Relaxed structures from a DFT study of SiCl4 adsorbed on Si-terminated NiSi2(111) precovered with 8.7 Cl per nm²

They can include metastable forms and reference structures, such as a clean host or a free molecule. Learned potentials proposed many of the starting structures, and made any amorphous part.

A slab (Cl14Ni36Si73), relaxed in rev-vdW-DF2 with the first 54 atoms held:
123
Lattice="11.5344 0 0 -5.7672 9.9891 0 0 0 32.5" pbc="T T F"
Si 0 2.22 6
Si 3.845 2.22 6
Si 7.69 2.22 6
Si -1.922 5.55 6
Si 1.922 5.55 6
Si 5.767 5.55 6
Si -3.845 8.879 6
Si 0 8.879 6
Si 3.845 8.879 6
Ni 1.922 1.11 6.785
Ni 5.767 1.11 6.785
Ni 9.612 1.11 6.785
Ni 0 4.44 6.785
Ni 3.845 4.44 6.785
Ni 7.69 4.44 6.785
Ni -1.922 7.769 6.785
Ni 1.922 7.769 6.785
Ni 5.767 7.769 6.785
Si 0 0 7.57
Si 3.845 0 7.57
Si 7.69 0 7.57
Si -1.922 3.33 7.57
Si 1.922 3.33 7.57
Si 5.767 3.33 7.57
Si -3.845 6.659 7.57
Si 0 6.659 7.57
Si 3.845 6.659 7.57
Si 1.922 1.11 9.139
Si 5.767 1.11 9.139
Si 9.612 1.11 9.139
Si 0 4.44 9.139
Si 3.845 4.44 9.139
Si 7.69 4.44 9.139
Si -1.922 7.769 9.139
Si 1.922 7.769 9.139
Si 5.767 7.769 9.139
Ni 0 0 9.924
Ni 3.845 0 9.924
Ni 7.69 0 9.924
Ni -1.922 3.33 9.924
Ni 1.922 3.33 9.924
Ni 5.767 3.33 9.924
Ni -3.845 6.659 9.924
Ni 0 6.659 9.924
Ni 3.845 6.659 9.924
Si 0 2.22 10.709
Si 3.845 2.22 10.709
Si 7.69 2.22 10.709
Si -1.922 5.55 10.709
Si 1.922 5.55 10.709
Si 5.767 5.55 10.709
Si -3.845 8.879 10.709
Si 0 8.879 10.709
Si 3.845 8.879 10.709
Si -1.894 3.306 12.292
Si 1.947 3.31 12.315
Si 5.788 3.307 12.292
Si -3.821 6.642 12.3
Si 0.029 6.653 12.297
Si 3.868 6.65 12.295
Si -5.745 9.961 12.299
Si -1.894 9.963 12.301
Si 1.946 9.975 12.278
Ni 0.016 2.183 13.044
Ni 3.88 2.182 13.044
Ni 7.716 2.205 12.99
Ni -1.895 5.535 13.033
Ni 5.792 5.534 13.033
Ni -3.818 8.851 13.034
Ni 0.042 8.868 13.04
Ni 3.856 8.867 13.035
Ni 1.948 5.559 13.06
Si 1.948 1.076 13.832
Si 0.021 4.411 13.784
Si 3.875 4.411 13.787
Si 7.716 4.411 13.828
Si -1.878 7.763 13.82
Si 5.773 7.763 13.822
Si 5.814 1.086 13.889
Si 9.62 1.084 13.887
Si 1.952 7.771 13.923
Si 7.731 2.207 15.364
Si 0.013 2.123 15.525
Si 3.919 2.125 15.528
Si -1.89 5.486 15.49
Si 1.968 5.459 15.525
Si 5.823 5.486 15.489
Si -3.8 8.814 15.522
Si 0.08 8.857 15.493
Si 3.851 8.855 15.486
Ni 0.035 4.342 16.014
Ni 3.901 4.343 16.017
Ni 1.967 1.034 16.078
Ni 7.734 4.38 16.092
Ni -1.865 7.724 16.056
Ni 5.8 7.724 16.056
Ni 5.887 1.082 16.178
Ni 9.581 1.08 16.175
Ni 1.97 7.63 16.201
Si 1.966 3.246 16.915
Si -0.029 6.519 16.909
Si 3.969 6.517 16.918
Si -1.883 3.296 16.994
Si 5.814 3.3 17.001
Si -3.803 6.608 16.965
Si -1.85 9.935 16.989
Si 5.779 9.933 16.991
Si 7.735 0.671 17.589
Cl 1.967 8.619 18.264
Cl 1.966 3.313 18.983
Cl -1.553 3.503 19.024
Cl 5.492 3.506 19.033
Cl -0.128 6.434 18.975
Cl 4.066 6.438 18.984
Cl -3.798 6.659 19.034
Cl -1.851 9.914 19.064
Cl 5.782 9.914 19.066
Cl 7.736 1.345 19.555
Cl 0.305 8.679 21.862
Cl 3.627 8.68 21.867
Cl 1.966 5.801 21.975
Si 1.965 7.746 22.582
Cl 1.962 7.82 24.615

A slab (Cl14Ni36Si73), relaxed in rev-vdW-DF2 with the first 54 atoms held:
123
Lattice="11.5344 0 0 -5.7672 9.9891 0 0 0 32.5" pbc="T T F"
Si 0 2.22 6
Si 3.845 2.22 6
Si 7.69 2.22 6
Si -1.922 5.55 6
Si 1.922 5.55 6
Si 5.767 5.55 6
Si -3.845 8.879 6
Si 0 8.879 6
Si 3.845 8.879 6
Ni 1.922 1.11 6.785
Ni 5.767 1.11 6.785
Ni 9.612 1.11 6.785
Ni 0 4.44 6.785
Ni 3.845 4.44 6.785
Ni 7.69 4.44 6.785
Ni -1.922 7.769 6.785
Ni 1.922 7.769 6.785
Ni 5.767 7.769 6.785
Si 0 0 7.57
Si 3.845 0 7.57
Si 7.69 0 7.57
Si -1.922 3.33 7.57
Si 1.922 3.33 7.57
Si 5.767 3.33 7.57
Si -3.845 6.659 7.57
Si 0 6.659 7.57
Si 3.845 6.659 7.57
Si 1.922 1.11 9.139
Si 5.767 1.11 9.139
Si 9.612 1.11 9.139
Si 0 4.44 9.139
Si 3.845 4.44 9.139
Si 7.69 4.44 9.139
Si -1.922 7.769 9.139
Si 1.922 7.769 9.139
Si 5.767 7.769 9.139
Ni 0 0 9.924
Ni 3.845 0 9.924
Ni 7.69 0 9.924
Ni -1.922 3.33 9.924
Ni 1.922 3.33 9.924
Ni 5.767 3.33 9.924
Ni -3.845 6.659 9.924
Ni 0 6.659 9.924
Ni 3.845 6.659 9.924
Si 0 2.22 10.709
Si 3.845 2.22 10.709
Si 7.69 2.22 10.709
Si -1.922 5.55 10.709
Si 1.922 5.55 10.709
Si 5.767 5.55 10.709
Si -3.845 8.879 10.709
Si 0 8.879 10.709
Si 3.845 8.879 10.709
Si -1.893 3.307 12.292
Si 1.947 3.311 12.315
Si 5.787 3.307 12.292
Si -3.821 6.642 12.3
Si 0.028 6.653 12.297
Si 3.868 6.65 12.295
Si -5.744 9.961 12.3
Si -1.895 9.962 12.302
Si 1.946 9.974 12.278
Ni 0.016 2.183 13.043
Ni 3.879 2.182 13.043
Ni 7.716 2.205 12.99
Ni -1.894 5.535 13.033
Ni 5.792 5.534 13.033
Ni -3.818 8.85 13.036
Ni 0.041 8.868 13.04
Ni 3.856 8.867 13.035
Ni 1.948 5.559 13.061
Si 1.948 1.076 13.831
Si 0.021 4.412 13.784
Si 3.875 4.411 13.787
Si 7.716 4.412 13.828
Si -1.878 7.763 13.824
Si 5.772 7.762 13.825
Si 5.813 1.086 13.887
Si 9.62 1.084 13.885
Si 1.952 7.771 13.924
Si 7.731 2.208 15.362
Si 0.014 2.124 15.525
Si 3.918 2.125 15.527
Si -1.889 5.486 15.491
Si 1.968 5.462 15.527
Si 5.822 5.485 15.49
Si -3.8 8.811 15.523
Si 0.08 8.856 15.492
Si 3.85 8.855 15.486
Ni 0.036 4.343 16.014
Ni 3.9 4.344 16.017
Ni 1.967 1.032 16.076
Ni 7.734 4.381 16.091
Ni -1.864 7.722 16.06
Ni 5.797 7.722 16.06
Ni 5.886 1.083 16.174
Ni 9.582 1.081 16.171
Ni 1.969 7.632 16.202
Si 1.966 3.245 16.915
Si -0.028 6.518 16.917
Si 3.967 6.516 16.926
Si -1.882 3.296 16.992
Si 5.813 3.301 16.999
Si -3.803 6.607 16.967
Si -1.85 9.934 16.989
Si 5.779 9.933 16.99
Si 7.734 0.67 17.578
Cl 1.967 8.624 18.265
Cl 1.966 3.3 18.981
Cl -1.552 3.506 19.021
Cl 5.49 3.508 19.03
Cl -0.108 6.427 18.985
Cl 4.044 6.43 18.995
Cl -3.799 6.657 19.038
Cl -1.847 9.919 19.063
Cl 5.778 9.919 19.064
Cl 7.736 1.359 19.539
Cl 0.309 8.667 21.813
Cl 3.634 8.678 21.819
Si 1.968 9.185 22.875
Cl 7.728 1.204 23.214
Cl 1.968 8.196 24.654

A slab (Cl14Ni36Si73), relaxed in rev-vdW-DF2 with the first 54 atoms held:
123
Lattice="11.5344 0 0 -5.7672 9.9891 0 0 0 32.5" pbc="T T F"
Si 0 2.22 6
Si 3.845 2.22 6
Si 7.69 2.22 6
Si -1.922 5.55 6
Si 1.922 5.55 6
Si 5.767 5.55 6
Si -3.845 8.879 6
Si 0 8.879 6
Si 3.845 8.879 6
Ni 1.922 1.11 6.785
Ni 5.767 1.11 6.785
Ni 9.612 1.11 6.785
Ni 0 4.44 6.785
Ni 3.845 4.44 6.785
Ni 7.69 4.44 6.785
Ni -1.922 7.769 6.785
Ni 1.922 7.769 6.785
Ni 5.767 7.769 6.785
Si 0 0 7.57
Si 3.845 0 7.57
Si 7.69 0 7.57
Si -1.922 3.33 7.57
Si 1.922 3.33 7.57
Si 5.767 3.33 7.57
Si -3.845 6.659 7.57
Si 0 6.659 7.57
Si 3.845 6.659 7.57
Si 1.922 1.11 9.139
Si 5.767 1.11 9.139
Si 9.612 1.11 9.139
Si 0 4.44 9.139
Si 3.845 4.44 9.139
Si 7.69 4.44 9.139
Si -1.922 7.769 9.139
Si 1.922 7.769 9.139
Si 5.767 7.769 9.139
Ni 0 0 9.924
Ni 3.845 0 9.924
Ni 7.69 0 9.924
Ni -1.922 3.33 9.924
Ni 1.922 3.33 9.924
Ni 5.767 3.33 9.924
Ni -3.845 6.659 9.924
Ni 0 6.659 9.924
Ni 3.845 6.659 9.924
Si 0 2.22 10.709
Si 3.845 2.22 10.709
Si 7.69 2.22 10.709
Si -1.922 5.55 10.709
Si 1.922 5.55 10.709
Si 5.767 5.55 10.709
Si -3.845 8.879 10.709
Si 0 8.879 10.709
Si 3.845 8.879 10.709
Si -1.893 3.307 12.292
Si 1.947 3.311 12.315
Si 5.787 3.307 12.292
Si -3.82 6.643 12.3
Si 0.028 6.654 12.297
Si 3.867 6.651 12.295
Si -5.744 9.963 12.299
Si -1.895 9.963 12.301
Si 1.946 9.976 12.278
Ni 0.016 2.184 13.044
Ni 3.879 2.182 13.044
Ni 7.716 2.206 12.99
Ni -1.894 5.536 13.033
Ni 5.792 5.535 13.033
Ni -3.817 8.851 13.035
Ni 0.041 8.87 13.04
Ni 3.856 8.868 13.036
Ni 1.947 5.56 13.06
Si 1.948 1.076 13.835
Si 0.02 4.412 13.787
Si 3.874 4.411 13.783
Si 7.717 4.412 13.828
Si -1.877 7.763 13.824
Si 5.774 7.764 13.818
Si 5.813 1.087 13.89
Si 9.62 1.086 13.888
Si 1.95 7.773 13.921
Si 7.73 2.209 15.364
Si 0.013 2.125 15.527
Si 3.917 2.123 15.529
Si -1.89 5.487 15.491
Si 1.964 5.46 15.524
Si 5.823 5.485 15.488
Si -3.799 8.813 15.523
Si 0.078 8.858 15.493
Si 3.85 8.858 15.485
Ni 0.034 4.344 16.018
Ni 3.899 4.342 16.012
Ni 1.966 1.032 16.081
Ni 7.734 4.381 16.092
Ni -1.864 7.723 16.061
Ni 5.799 7.725 16.051
Ni 5.886 1.084 16.179
Ni 9.58 1.083 16.176
Ni 1.966 7.633 16.197
Si 1.965 3.246 16.916
Si -0.03 6.519 16.922
Si 3.964 6.521 16.899
Si -1.884 3.298 16.996
Si 5.813 3.303 17.001
Si -3.804 6.608 16.965
Si -1.85 9.935 16.995
Si 5.777 9.933 16.992
Si 7.734 0.672 17.588
Cl 1.972 8.62 18.261
Cl 1.972 3.308 18.982
Cl -1.559 3.506 19.027
Cl 5.495 3.514 19.033
Cl -0.113 6.437 18.992
Cl 4.069 6.434 18.962
Cl -3.808 6.659 19.035
Cl -1.841 9.911 19.069
Cl 5.765 9.894 19.066
Cl 7.729 1.342 19.559
Cl 3.24 8.692 21.831
Cl 2.094 5.578 22.022
Cl 5.358 6.163 22.277
Si 3.501 6.878 22.718
Cl 3.31 7.071 24.734

A slab (Cl14Ni36Si73), relaxed in rev-vdW-DF2 with the first 54 atoms held:
123
Lattice="11.5344 0 0 -5.7672 9.9891 0 0 0 32.5" pbc="T T F"
Si 0 2.22 6
Si 3.845 2.22 6
Si 7.69 2.22 6
Si -1.922 5.55 6
Si 1.922 5.55 6
Si 5.767 5.55 6
Si -3.845 8.879 6
Si 0 8.879 6
Si 3.845 8.879 6
Ni 1.922 1.11 6.785
Ni 5.767 1.11 6.785
Ni 9.612 1.11 6.785
Ni 0 4.44 6.785
Ni 3.845 4.44 6.785
Ni 7.69 4.44 6.785
Ni -1.922 7.769 6.785
Ni 1.922 7.769 6.785
Ni 5.767 7.769 6.785
Si 0 0 7.57
Si 3.845 0 7.57
Si 7.69 0 7.57
Si -1.922 3.33 7.57
Si 1.922 3.33 7.57
Si 5.767 3.33 7.57
Si -3.845 6.659 7.57
Si 0 6.659 7.57
Si 3.845 6.659 7.57
Si 1.922 1.11 9.139
Si 5.767 1.11 9.139
Si 9.612 1.11 9.139
Si 0 4.44 9.139
Si 3.845 4.44 9.139
Si 7.69 4.44 9.139
Si -1.922 7.769 9.139
Si 1.922 7.769 9.139
Si 5.767 7.769 9.139
Ni 0 0 9.924
Ni 3.845 0 9.924
Ni 7.69 0 9.924
Ni -1.922 3.33 9.924
Ni 1.922 3.33 9.924
Ni 5.767 3.33 9.924
Ni -3.845 6.659 9.924
Ni 0 6.659 9.924
Ni 3.845 6.659 9.924
Si 0 2.22 10.709
Si 3.845 2.22 10.709
Si 7.69 2.22 10.709
Si -1.922 5.55 10.709
Si 1.922 5.55 10.709
Si 5.767 5.55 10.709
Si -3.845 8.879 10.709
Si 0 8.879 10.709
Si 3.845 8.879 10.709
Si -1.882 3.31 12.299
Si 1.953 3.312 12.278
Si 5.796 3.317 12.29
Si -3.812 6.641 12.315
Si 0.037 6.635 12.299
Si 3.865 6.644 12.3
Si -5.744 9.979 12.3
Si -1.898 9.969 12.29
Si 1.951 9.972 12.3
Ni 0.048 2.209 13.041
Ni 3.879 2.199 12.988
Ni 7.727 2.201 13.031
Ni 1.955 5.515 13.039
Ni 5.779 5.533 13.04
Ni -3.825 8.876 13.041
Ni 0.035 8.856 13.03
Ni 3.868 8.865 13.038
Ni -1.863 5.516 13.065
Si 5.794 1.094 13.823
Si 9.663 1.102 13.828
Si 7.711 4.423 13.787
Si 1.953 7.729 13.831
Si -1.897 7.76 13.794
Si 5.786 7.758 13.833
Si 1.961 1.108 13.891
Si 0.055 4.408 13.928
Si 3.864 4.407 13.886
Si 3.913 2.179 15.356
Si 0.077 2.218 15.496
Si 7.713 2.197 15.486
Si 1.96 5.486 15.493
Si 5.753 5.525 15.517
Si -1.917 5.551 15.533
Si -3.829 8.904 15.52
Si 0.03 8.872 15.487
Si 3.866 8.865 15.53
Ni 7.687 4.434 16.017
Ni -1.918 7.78 16.026
Ni 5.799 1.092 16.085
Ni 9.66 1.097 16.064
Ni 1.954 7.734 16.069
Ni 5.784 7.76 16.079
Ni 2.021 1.139 16.179
Ni 3.865 4.342 16.171
Ni -0.036 4.462 16.208
Si 9.532 3.29 16.93
Si -3.835 6.656 16.925
Si -0.008 6.753 16.941
Si 0.052 0.007 16.992
Si 5.82 3.296 16.98
Si 3.863 6.611 16.993
Si -1.861 9.96 17.005
Si 1.954 9.971 16.972
Si 2.594 2.945 17.591
Cl 0.827 3.963 18.266
Cl 9.421 3.249 18.999
Cl 6.171 3.479 19.004
Cl -3.791 6.624 18.992
Cl -0.035 6.857 19.013
Cl -1.825 9.588 19.038
Cl 1.993 9.959 19.042
Cl 0.033 0.022 19.066
Cl 3.849 6.615 19.067
Cl 3.18 2.618 19.558
Cl 5.975 1.642 22.139
Cl 7.982 4.297 22.177
Cl 4.69 4.709 22.294
Si 6.235 3.521 22.883
Cl 6.299 3.444 24.915

A slab (Cl14Ni36Si73), relaxed in rev-vdW-DF2 with the first 54 atoms held:
123
Lattice="11.5344 0 0 -5.7672 9.9891 0 0 0 32.5" pbc="T T F"
Si 0 2.22 6
Si 3.845 2.22 6
Si 7.69 2.22 6
Si -1.922 5.55 6
Si 1.922 5.55 6
Si 5.767 5.55 6
Si -3.845 8.879 6
Si 0 8.879 6
Si 3.845 8.879 6
Ni 1.922 1.11 6.785
Ni 5.767 1.11 6.785
Ni 9.612 1.11 6.785
Ni 0 4.44 6.785
Ni 3.845 4.44 6.785
Ni 7.69 4.44 6.785
Ni -1.922 7.769 6.785
Ni 1.922 7.769 6.785
Ni 5.767 7.769 6.785
Si 0 0 7.57
Si 3.845 0 7.57
Si 7.69 0 7.57
Si -1.922 3.33 7.57
Si 1.922 3.33 7.57
Si 5.767 3.33 7.57
Si -3.845 6.659 7.57
Si 0 6.659 7.57
Si 3.845 6.659 7.57
Si 1.922 1.11 9.139
Si 5.767 1.11 9.139
Si 9.612 1.11 9.139
Si 0 4.44 9.139
Si 3.845 4.44 9.139
Si 7.69 4.44 9.139
Si -1.922 7.769 9.139
Si 1.922 7.769 9.139
Si 5.767 7.769 9.139
Ni 0 0 9.924
Ni 3.845 0 9.924
Ni 7.69 0 9.924
Ni -1.922 3.33 9.924
Ni 1.922 3.33 9.924
Ni 5.767 3.33 9.924
Ni -3.845 6.659 9.924
Ni 0 6.659 9.924
Ni 3.845 6.659 9.924
Si 0 2.22 10.709
Si 3.845 2.22 10.709
Si 7.69 2.22 10.709
Si -1.922 5.55 10.709
Si 1.922 5.55 10.709
Si 5.767 5.55 10.709
Si -3.845 8.879 10.709
Si 0 8.879 10.709
Si 3.845 8.879 10.709
Si -1.898 3.317 12.278
Si 1.942 3.315 12.295
Si 5.797 3.324 12.292
Si -3.808 6.649 12.302
Si 0.02 6.638 12.297
Si 3.872 6.647 12.315
Si -5.732 9.984 12.3
Si -1.896 9.977 12.3
Si 1.956 9.976 12.292
Ni 0.017 2.217 13.036
Ni 3.871 2.206 13.032
Ni 7.715 2.205 12.989
Ni -1.893 5.519 13.04
Ni 5.816 5.538 13.043
Ni -3.807 8.871 13.037
Ni 0.026 8.862 13.033
Ni 3.884 8.884 13.044
Ni 1.926 5.523 13.061
Si 1.932 1.109 13.822
Si 5.804 1.101 13.827
Si 3.884 4.428 13.789
Si -1.894 7.733 13.825
Si 1.956 7.765 13.786
Si 5.808 7.764 13.83
Si 9.638 1.117 13.884
Si 0.012 4.414 13.926
Si 7.732 4.412 13.887
Si 7.72 2.191 15.361
Si 0.026 2.229 15.487
Si 3.928 2.204 15.489
Si -1.864 5.492 15.493
Si 5.883 5.533 15.526
Si 2.02 5.555 15.527
Si -3.764 8.873 15.524
Si 0.07 8.882 15.491
Si 3.932 8.916 15.524
Ni 3.952 4.438 16.019
Ni 2.022 7.787 16.016
Ni 1.98 1.107 16.056
Ni 5.841 1.101 16.091
Ni -1.854 7.741 16.062
Ni 5.854 7.769 16.075
Ni 9.622 1.153 16.169
Ni 7.77 4.352 16.174
Ni 0.143 4.469 16.205
Si 2.107 3.293 16.931
Si 3.938 6.663 16.913
Si 0.107 6.756 16.923
Si 0.055 0.019 16.98
Si 5.813 3.304 17
Si -3.764 6.624 16.992
Si -1.856 9.979 16.966
Si 1.973 9.972 16.992
Si 9.051 2.958 17.578
Cl -0.721 3.977 18.264
Cl 2.21 3.249 19.003
Cl 5.466 3.474 19.03
Cl 3.884 6.63 18.979
Cl 0.14 6.876 18.993
Cl 1.967 9.585 19.022
Cl -1.892 9.953 19.036
Cl 0.081 0.035 19.05
Cl -3.748 6.633 19.066
Cl 8.457 2.625 19.54
Cl 4.366 8.546 22.069
Cl -0.583 1.777 22.232
Cl 7.78 0.833 22.627
Si 9.723 0.333 22.976
Cl 10.026 0.157 24.981
